{"compound": "free-standing (110) slab of monoclinic (P21/c) HfO2 with 5 cation layers", "system": "bare", "method": "r²SCAN+rVV10", "remark": "the same calculation in HSE06 missed its lab check; the k-mesh can miss a band edge", "ionization energy from the bulk VBM at the surface with the higher vacuum level [eV]": 6.25, "IP (bulk VBM, lower-vacuum-level side) [eV]": 6.22}
{"compound": "vacuum-separated Hf0.5Zr0.5O2 (001) slab containing 2 cation planes and constructed from the non-centrosymmetric orthorhombic structure (space group Pca2_1)", "system": "polar axis c, Hf and Zr in alternate planes, with 2 H2O taken up on each face per 26 Å² cell", "method": "HSE06 on r²SCAN+rVV10 geometries", "remark": "not checked against measurements; it may have no barrier to the lower form; sensitive to the arrangement of H; only metastable; the k-mesh can miss a band edge", "surface ionization energy at the positive end of the polarization [eV]": 6.16, "IP on the negative side of the polarization [eV]": 6.53, "EA (positive polar face) [eV]": 0.72, "depth of the conduction band minimum below the vacuum level of the negative polar face [eV]": 1.10, "calculated band-gap energy (counting any surface states) [eV]": 5.43}
{"compound": "slab model of the tetragonal ZrO2 (001) surface (P42/nmc, free-standing, 6 cation layers)", "system": "indexed on a 3.6 × 3.6 × 5.2 Å cell, in-plane lattice relaxed, with areas as cut, bare", "method": "one-shot HSE06 on r²SCAN+rVV10 orbitals and geometries", "remark": "not checked against measurements; the film left that phase as it relaxed, and what it became depends on the search; the k-mesh can miss a band edge", "ionization energy averaged over both surfaces [eV]": 9.09, "electron affinity referenced to the mean vacuum level of the two surfaces [eV]": 3.43, "calculated band-gap energy (counting any surface states) [eV]": 5.67}
{"compound": "freestanding anatase-phase (I41/amd) TiO2 nanosheet with (112) faces and 6 cation layers", "system": "with 1 × (O replaced by 2 Cl) on each face per 29 Å² cell", "method": "HSE06 on r²SCAN+rVV10 geometries", "remark": "not checked against measurements; the k-mesh can miss a band edge", "ionization energy averaged over both surfaces [eV]": 8.63, "electron affinity referenced to the mean vacuum level of the two surfaces [eV]": 5.62, "calculated band-gap energy (counting any surface states) [eV]": 3.01}